Computed values

(1 0 1)-oriented Si4 V1 W1 surface in P4/mmm, no. 123, 8.8-Å-thick slab; DFT (r2SCAN); surface energy γ 2.36 J/m²
monoclinic Ga₂O₃, Zr_{Ga} (4-fold site), 1 out of 12; DFT (LDA); theoretical largest E_g near the Fermi energy 2.182 eV; theoretical ε(lowest unoccupied) − ε(highest occupied) 0.000 eV [lab value: undoped Ga2O3 (C2/m): band gap 4.8 eV]
Ca6Pd5Ag in Cmmm, neutral Ca vacancy (next to 2 Ag, 6 Ca and 6 Pd), 36-atom cell; DFT (r2SCAN); mean outward relaxation of the nearest neighbours around the defect -0.316 Å; largest atomic shift in the host crystal 2.943 Å
Cu1 Pd1 Sc2 in Fm3̄m, no. 225, V_{Sc}⁰, periodic cell with 32 atoms; MS-PBEl; DOS near E_F (about ±0.4 eV) 0.662 states/eV per atom
Se1 Ta2 Te2, 2D sheet; DFT-PBEsol; WF 4.79 eV
(1 0 0)-oriented Al2 Ca1 Ga2 surface in P4/nmm, no. 129, 8.6-Å-thick slab; DFT (r2SCAN); mean NN distance 2.701 Å; height difference between the highest and lowest nuclei in the film 6.908 Å; shortest interatomic contact 2.518 Å
(1 1 0)-oriented Cu2 Mg1 Y1 surface in Fm3̄m, no. 225, 7.0-Å-thick slab; hybrid DFT (HSE06); theoretical band gap E_g 0.00 eV
Si3 Sn1 in C2/m, no. 12, Snᵢ⁰, periodic cell with 32 atoms; DFT (LDA); DOS near E_F (about ±0.4 eV) 0.209 states/eV per atom
W5MoIr5Cu in Pm, Ta substituting for W (site 5 of 5), 1 in 10; DFT (r2SCAN); DOS near E_F (about ±0.4 eV) 0.579 states/eV per atom
Mg2 O4 Si1 in Cmc2₁, no. 36, Sn_{Mg} (4-fold site), 1 out of 20; hybrid DFT (HSE06); theoretical largest E_g near the Fermi energy 3.553 eV; theoretical ε(lowest unoccupied) − ε(highest occupied) 3.553 eV [lab value: undoped Mg2 O4 Si1 (forsterite, Pnma): band gap 7.8 eV]
Al2 Ni1 O4 in I4₁/amd, no. 141, W_{Ni}, 1 out of 4; DFT-PBEsol (remark: doubtful); DOS near E_F (about ±0.4 eV) 0.352 states/eV per atom; electron spin polarization in an energy window around E_F -99.03 %; net spin magnetic moment per cell 2 μB
C3 O1 Ti4 in Pm3̄m, no. 221; DFT (r2SCAN); DOS near E_F (about ±0.4 eV) 0.318 states/eV per atom; arithmetic mean of the Voigt and Reuss shear moduli 197.9 GPa; VRH-averaged elastic modulus E 474.3 GPa; ΔE_mix vs. Fm3̄m TiC and Fm3̄m TiO -111.1 meV per atom; Poisson's ratio ν_H in the Hill approximation 0.198; aggregate compressional wave velocity V_P 10.20 km s⁻¹
(0 0 1)-oriented Fe1 Ge1 Hf1 surface in I4/mmm, no. 139, 19.7-Å-thick slab; SevenNet-0 (machine-learned potential); surface energy γ 1.40 J/m²
Li1 Nb1 O2 in P6₃/mmc, no. 194; HSEsol; theoretical largest E_g near the Fermi energy 2.463 eV; theoretical ε(lowest unoccupied) − ε(highest occupied) 2.463 eV
Al3 Y4 Zn1 in P4/mmm, no. 123; HSEsol; theoretical band gap E_g 0.00 eV
Al1 Au2 Ga1 Y1 in P4/nmm, no. 129, V_{Al}⁰, 30-atom supercell, referenced to the pure elements; hybrid DFT (HSE06) (remark: doubtful: it includes the strain energy of another functional's geometry); formation energy E_f 2.18 eV
Mo4 S10 Ta1 in Cm, no. 8, V_{S}⁰ (site 7 of 10), 30-atom supercell, referenced to the pure elements; r²SCAN+D3(BJ); formation energy E_f 3.28 eV
(1 1 0)-oriented Nb1 O4 V1 surface in C2/m, no. 12, 11.0-Å-thick slab; vdW-DF; ionization potential 4.53 eV
Mg1 O3 Sn2 in Pmmn, no. 59, V_{Mg}⁰, 24-atom supercell, referenced to the pure elements; DFT (LDA) (remark: doubtful: it includes the strain energy of another functional's geometry); formation energy E_f 4.77 eV
Fr2HgF2Cl2 in I4/mmm, (100) surface, 9.9 Å film; DFT-PBEsol; E_vac − E_CBM 3.12 eV
Bi2 Cs3 K2 Li1 in R3̄m, no. 166; TPSS; formation enthalpy -0.42 eV/atom
Cu2CdGeTe4 in I-42m, Hg substituting for Cu, 1 in 8; DFT (r2SCAN); energy of substitution 0.57 eV
(1 1 0)-oriented Rh1 Ti2 W1 surface in P4/mmm, no. 123, 6.6-Å-thick slab; DFT (r2SCAN); mean NN distance 2.643 Å; height difference between the highest and lowest nuclei in the film 4.365 Å; shortest interatomic contact 2.585 Å
Ir3 Ni1, (100) slab, thickness ≈ 8 Å, Be substituted for the outermost Ir; DFT-PBEsol; WF 3.90 eV
Ni2 P2 Yb1 in I4/mmm, no. 139; DFT-PBEsol; theoretical band gap E_g 0.00 eV
Cd8TeSe4S3 in P3m1; DFT-PBEsol; average volume per atom 27.6 Å3/atom
Ga1 O8 V3 in Cm, no. 8, Ti_{V} (site 1 of 3), Ti doping level: 11.1%; vdW-DF (remark: doubtful: the cells may differ in a second way, such as a distortion that only some of them made, so their differences needn't come from the stated change); theoretical ε(lowest unoccupied) − ε(highest occupied) 0.035 eV
Hf2Sn2S7Se in Pm, Al substituting for Sn (next to 4 S and 2 Se), 1 in 4; HSE06+D3(BJ); theoretical largest E_g near the Fermi energy 0.449 eV; theoretical ε(lowest unoccupied) − ε(highest occupied) 0.000 eV
(1 0 0)-oriented Hf1 Sc1 Sn1 surface in P4/nmm, no. 129, 6.3-Å-thick slab; DFT-PBEsol; WF 3.67 eV
Fe2PdPt5 in I4/mmm; PBEsol+DMFT (remark: not the ground state); maximum dynamically screened moment of a d shell in the paramagnetic state 2.877 μB; largest instantaneous d-shell moment m_inst 3.022 μB
hexagonal YInO₃ in P6₃cm, no. 185, Fe_{In}, 1 out of 6; hybrid DFT (HSE06); energy of substitution -0.37 eV
B6 Y1 in Pm3̄m, no. 221, N_{B}, 1 out of 48; DFT (r2SCAN); a-axis lattice constant 4.093 Å; average distance from the dopant site to its 5 nearest neighbors 1.665 Å; relative change in volume per atom 0.300 %